Simulation summary

Sn6Ge (P21); DFT-r2SCAN; formation energy from the elements 0.03 eV/atom
MgInO$_2$ (Immm); DFT-r2SCAN; formation energy from the elements -2.10 eV/atom
potassium monoxide (K$_2$O) (I4$_1$/amd); DFT-r2SCAN; formation energy from the elements -1.08 eV/atom; vs expt.: K2O (Fm-3m): formation enthalpy -86 kcal/mol (298 K)
NiCoO$_2$ (R-3m); DFT-HSE06; formation energy from the elements -1.47 eV/atom
Cd$_6$TcO$_8$ (Fm-3m); DFT-r2SCAN; formation energy from the elements -1.32 eV/atom
Hg$_3$Sb$_2$Se$_3$ (R3m); r²SCAN+D4; formation energy from the elements -0.07 eV/atom
Zn$_3$O$_2$ (I-4m2); DFT-r2SCAN; formation energy from the elements -1.28 eV/atom
ScVMoO$_7$ (P2$_1$/c); r²SCAN+rVV10; formation energy from the elements -2.71 eV/atom